Computed values

Compound; Symmetry; Case; Method; Remark; Result; lab value
Al6As5Sb; P3m1; tin substitutional on arsenic (SnAs) (site 2 of 5), on 1 of 20 sublattice sites; PBE+D3(BJ); doubtful: it includes the strain energy of another functional's geometry; substitution energy 2.03 eV; -
lithium gallium diselenide; -; film, in (11-20) orientation,, slab thickness of about 8 Å, indexed in the ordered cell, Se atoms nearest the surface replaced with S; GGA-PBEsol; -; ionization energy 5.78 eV; -
IrPd2NiGe2; P-4m2; (0 0 1) surface, 19.3-Å-thick slab; GGA-PBE; -; density of states within about 0.2 eV of the Fermi level 0.464 states/eV per atom; -
TiSnS4; P-3m1; biaxially strained by -0.8% in the (0001) plane; PBE+D3(BJ); -; "lattice constant a 3.503 Å; lattice constant c 11.41 Å"; -
BeMg2S2Se; P3m1; -; HSE03; -; "theoretical widest gap near the Fermi level 3.440 eV; theoretical gap between filled and empty levels 3.440 eV"; -
Hf3ZrS8; P-3m1; -; HSE; -; "theoretical widest gap near the Fermi level 1.622 eV; theoretical gap between filled and empty levels 1.622 eV"; -
LiAg3; I4/mmm; (1 0 0) surface, 5.9-Å-thick slab; LDA; -; work function 4.33 eV; -
Mg4CdSe5; Cm; neutral selenium vacancy (VSe) (site 1 of 5), 30-atom simulation cell, with respect to the elemental phases; PW91; doubtful: it includes the strain energy of another functional's geometry; formation energy 3.32 eV; -
MgZn5O6; Cm; copper substitutional on zinc (CuZn) (site 5 of 5), on 1 of 15 sublattice sites; GGA-PBE; -; "net spin moment of the cell 1 μB; largest spin moment on one atom 0.561 μB"; -
CdI2-type platinum(IV) selenide; -; free-standing 2D crystal, 2-layer slab; PBE+D3(BJ); -; cleavage energy 0.72 J/m²; -
TiSi; Cmmm; (100) surface, 10.9 Å film; revPBE; doubtful: it includes the strain energy of another functional's geometry; surface energy 1.41 J/m²; -
tetragonal germanium disulphide; I-42d; (1 1 0) surface, 9.8-Å-thick slab; PBEsol+D3(BJ); -; electron affinity 4.64 eV; -
cobalt metal; Fm-3m; (0 0 1) surface, 8.8-Å-thick slab; WC; -; theoretical band gap 0.00 eV; bulk Co (A1, Fm-3m): band gap = 0 eV (metallic, no gap)
HfSn3S8; P-3m1; sheet, 3 layers; r²SCAN+rVV10; -; ionization energy 7.00 eV; -
Al2In4Te3Se3; -; free-standing 2D crystal; HSE06@PBE; doubtful; ionization energy 5.94 eV; -
Hf3ZrO8; P-42m; neutral O vacancy (10-fold site), 24-atom cell; GGA-PBEsol; -; "mean outward shift of the defect site's first shell of neighbours -0.042 Å; largest shift of a host atom 0.102 Å"; -
LuScNi2Sb2; R3m; -; SevenNet-l3i5+D3(BJ) (machine-learned potential); -; volume 19.1 Å³ per atom; -
zinc silicon nitride; R3m; (11-20) surface, 7.7-Å-thick slab; GGA-PBEsol; -; surface energy 1.29 J/m²; -
thallium hexachlorostannate; Fm-3m; (1 1 1) surface, 5.9-Å-thick slab; PET-MAD-S 1.6 (machine-learned potential); -; surface energy 0.08 J/m²; -
Ba2HfO4; I4/mmm; -; GGA-PBE; -; "lattice constant a 4.193 Å; lattice constant c 13.62 Å"; -
ZnSiCS; R3m; (11-20) surface, 9.9-Å-thick slab; HSE06@PBE; -; ionization energy 5.55 eV; -
3R-tungsten(IV) sulfide; R3m; free-standing 2D crystal, 4-layer slab; vdW-DF; -; hole mass (harmonic mean over directions) 0.804 m_e; -
NiAg2Al3; P4/mmm; (1 1 0) surface, 6.3-Å-thick slab; LDA; doubtful: it includes the strain energy of another functional's geometry; surface energy 1.44 J/m²; -
BeZnO2; P3m1; -; PBE0; -; "theoretical widest gap near the Fermi level 3.429 eV; theoretical gap between filled and empty levels 3.429 eV"; -